DFT results

formula & space group & system & functional & remark & result & observed \\
\hline
Au2 Rh1 Sc3 & #123 & - & HSE06 & doubtful: it includes the strain energy of another functional's geometry & formation energy per atom -1.0 eV/atom & - \\
N4 Nb1 O4 Ta3 & #1 & - & optPBE-vdW & - & calculated bandgap 1.8 eV & - \\
Au1 Ba1 H3 & #160 & - & PBEsol & - & Debye temperature Θ$_D$ from the average sound velocity 188.5 K & - \\
osmium monoboride (OsB) & #187 & - & r²SCAN & without LO-TO splitting & highest phonon wavenumber at q = 0 (without LO–TO splitting) 585 cm⁻¹ & - \\
Co3Si & Pm-3m & -0.75% biaxial strain in the (111) plane & MGGAC & - & calculated bandgap 0.0 eV & unstrained Co3Si (phase not stated): band gap 0 eV (metallic, no gap) \\
Hg4 Se5 Te1 Zn2 & #156 & biaxially strained by +3% in the (10-10) plane, cell otherwise fixed & Stillinger-Weber (force field) & without LO-TO splitting & highest phonon wavenumber at q = 0 (without LO–TO splitting) 293 cm⁻¹ & - \\
Al4 Ti5 Y1 & #123 & - & PBEsol & - & density of states N(E) averaged over approximately E$_F$ ± 0.2 eV 1.036 states/eV per atom; Hill shear modulus 52.86 GPa; Hill Young's modulus E$_H$ 135.4 GPa; C$_{11}$ 172.1 GPa; C$_{12}$ 51.47 GPa; C$_{13}$ 82.76 GPa & - \\
Cd3 S1 Se3 Sn1 & #160 & - & LAK & - & density of states N(E) averaged over approximately E$_F$ ± 0.2 eV 0.079 states/eV per atom & - \\
Na2AcYTeS3 & Pm & - & PBEsol & - & isotropic aggregate V$_S$ 2.151 km s⁻¹; Debye temperature Θ$_D$ from the average sound velocity 239.3 K & - \\
Cu2 Sr1 Te2 & #139 & under uniaxial strain of +2.4% in the [100] direction & HSE06 & without LO-TO splitting & highest phonon wavenumber at q = 0 (without LO–TO splitting) 137 cm⁻¹ & - \\
Al1 Ni2 Sc1 & #123 & - & r²SCAN & - & a 2.988 Å; c-axis length 6.113 Å; ρ 5.760 g/cm³; average nearest-neighbor distance ⟨d$_{NN}$⟩ 2.561 Å & - \\
Al5 Ir1 Rh4 & #83 & - & r²SCAN & - & density of states N(E) averaged over approximately E$_F$ ± 0.2 eV 0.259 states/eV per atom & - \\